Computed values

Within r2SCAN+rVV10, bare Mo(211) following bromine adsorption, 8.3 × 10¹⁴ cm⁻² Br added (0.97 nm² surface cell) (remark: from a provisional projection; r2SCAN+rVV10's magnetism here may be an artefact) is found to have an initial mean ICOHP of intact Mo–Mo backbonds, surface Mo later bonded to 2 added Br of -2.58 eV and an avg. ICOHP (Mo–Mo back bonds, intact), after modification, surface Mo bound to 2 added Br of -2.30 eV.